Sc6Sn5 (Ibam) by DFT (r2SCAN) -> mean Bader charge (Sc) 1.44 e, mean Bader charge (Sn) -1.73 e
C6H18Cl2N2O2Zn (P21) by r2SCAN+rVV10 -> mean Bader charge (N) -0.56 e, mean Bader charge (H) 0.08 e, mean Bader charge (Zn) 1.25 e, mean Bader charge (C) 0.24 e, mean Bader charge (O) -0.77 e, mean Bader charge (Cl) -0.70 e
La2NiIr3As4 (P-4m2) by DFT (r2SCAN) -> mean Bader charge (La) 1.61 e, mean Bader charge (Ni) 0.07 e, mean Bader charge (Ir) -0.81 e, mean Bader charge (As) -0.21 e
C10H14N3NaO5S (P-1) by r2SCAN+rVV10 -> mean Bader charge (Na) 0.88 e, mean Bader charge (C) 0.42 e, mean Bader charge (O) -1.26 e, mean Bader charge (N) -1.01 e, mean Bader charge (H) 0.31 e, mean Bader charge (S) -0.16 e
Sc5FeZn4 (P4/mmm) by DFT (r2SCAN) -> mean Bader charge (Sc) 1.43 e, mean Bader charge (Fe) -1.52 e, mean Bader charge (Zn) -1.40 e
Ni6GaB2 (Immm) by DFT (r2SCAN) -> mean Bader charge (Ni) 0.02 e, mean Bader charge (Ga) 0.39 e, mean Bader charge (B) -0.24 e
Sc2Te5O13 (P-1) by r2SCAN+rVV10 -> mean Bader charge (Sc) 2.17 e, mean Bader charge (Te) 2.42 e, mean Bader charge (O) -1.27 e
La4IrSn8 (Pmm2) by DFT (r2SCAN) -> mean Bader charge (La) 1.43 e, mean Bader charge (Ir) -1.51 e, mean Bader charge (Sn) -0.53 e